Calculated properties

* TiO2 (rutile phase, 8-f.u. supercell, 1 Ti replaced with Sn), film orientation: (101), in-plane lattice: clamped to RuO2, space group: P-1, axes: ideal rutile cell: r2SCAN+rVV10 (remark: not checked against measurements; functionals disagree on whether it's polar; for one orientation of the dopants; undoped rutile TiO2 comes out much too soft; includes local shifts around the defects) ionic polarisation (point-charge model, formal valences) 0.0 μC/cm²
* TiO2 (rutile phase, 8-f.u. supercell, 3 Ti replaced with Hf), one SQS supercell, lattice relaxed at 0 GPa, space group Imm2, axes as in ideal rutile with a ≤ b: DFT-LDA (remark: not checked against measurements; the cell is polar, so this may be a frozen ferroelectric's response; undoped rutile TiO2 comes out much too soft; includes local shifts around the defects) ionic polarisation (point-charge model, formal valences) 12.1 μC/cm²
* anatase TiO2 with 1 Bi for Ti and 1 F for O in 8 formula units, lowest arrangement found, stress-free, space group Cm, the ideal anatase cell's axes a ≤ b: DFT-LDA (remark: not checked against measurements; functionals give different space groups; the cell is polar, so this may be a frozen ferroelectric's response; includes local shifts around the defects) ionic polarisation (point-charge model, formal valences) 7.5 μC/cm²
* anatase TiO2 with 1 Ga for Ti and 1 P for Ti in 8 formula units, lowest arrangement found, stress-free, space group P1, the ideal anatase cell's axes a ≤ b: GGA-PBEsol (remark: not checked against measurements; the cell is polar, so this may be a frozen ferroelectric's response; includes local shifts around the defects) ionic polarisation (point-charge model, formal valences) 12.9 μC/cm²